Simulation summary

Compound	Symmetry	Case	Method	Remark	Result
hexagonal MnTe	P6_3/mmc	+2% biaxial strain in the (0001) plane	WC	-	net magnetic moment μ 0.00 μB per atom
hexagonal AuO2Sb	P6_3/mmc	-	PBEsol	-	average volume per atom 17.0 Å³/atom
cubic CoGaRhTi	F-43m	-	r²SCAN	not the ground state	density of electronic states g(E) within roughly 0.2 eV on either side of the Fermi level 0.331 states/eV per atom; average electron speed at the Fermi level 4.003 10⁵ m/s; spin polarization around the Fermi energy 93.06 %; GH 83.90 GPa; Hill-averaged Young's modulus 219.7 GPa; C11 262.5 GPa
HfZrCr6N8	Fmmm	-	r²SCAN	not the ground state	mass density 7.288 g cm⁻³; ⟨dNN⟩ 2.107 Å; a-axis lattice constant 6.116 Å; lattice parameter b 8.614 Å; unit-cell parameter c 12.00 Å; mean Cr-site bond distance (CN = 6) 2.134 Å
tetragonal GeNi4TiZn2	P4/mmm	-	PBEsol	without LO-TO splitting	highest Γ-point phonon frequency 283 cm⁻¹
tetragonal Ir5P5Ta4	I-4	at 6 GPa	PBEsol	doubtful: two programs disagree under PBEsol	orientationally averaged effective hole mass (harmonic average) 2.027 m₀
trigonal S7SeSn2Ta2	P3m1	at 2 GPa	LDA	-	density of electronic states g(E) within roughly 0.4 eV on either side of the Fermi level 0.285 states/eV per atom
monoclinic Co2NiRu	Cm	-	PET-OMat-S (machine-learned potential)	-	frequency of the lowest Γ-point optical mode (negative values denote imaginary frequencies) 125.2 cm⁻¹